| Compound | Symmetry | Functional | Remark | Ratio of bulk modulus to shear modulus | P-wave velocity VP [km s⁻¹] | Shear-wave speed cs [km s⁻¹] | Average sound velocity [km s⁻¹] | Debye temperature θD [K] | Lower limit of lattice thermal conductivity [W/(m·K)] |
|---|---|---|---|---|---|---|---|---|---|
| RbV3O8 | P2_1/m, #11 | r²SCAN | - | 1.87 | 3.86 | 2.16 | 2.40 | 298 | 0.79 |
| Sr3O2(AsO4) | Cmc21 | r²SCAN | - | 2.23 | 4.79 | 2.54 | 2.84 | 331 | 0.84 |
| Co2RuIr2 | P-3m1, #164 | r²SCAN | metallic, and in good metals electrons carry most of the heat | 1.74 | 5.77 | 3.29 | 3.66 | 464 | 1.2 |
| Ca2NH | Fd-3m | r²SCAN | - | 1.35 | 6.88 | 4.20 | 4.64 | 549 | 1.3 |
| Co8Zn | I4/mmm, #139 | r²SCAN | metallic, and in good metals electrons carry most of the heat | 2.20 | 5.95 | 3.17 | 3.54 | 473 | 1.4 |
| Ca2Zn3Ge | Pmc2_1, #26 | r²SCAN | metallic, and in good metals electrons carry most of the heat | 1.45 | 4.76 | 2.85 | 3.15 | 343 | 0.78 |
| AgCoCr4Se8 | F-43m, #216 | r²SCAN | metallic, and in good metals electrons carry most of the heat | 3.25 | 4.28 | 2.00 | 2.25 | 243 | 0.60 |
| HfTaCN | R3m, #160 | r²SCAN | metallic, and in good metals electrons carry most of the heat | 1.61 | 6.24 | 3.64 | 4.04 | 534 | 1.5 |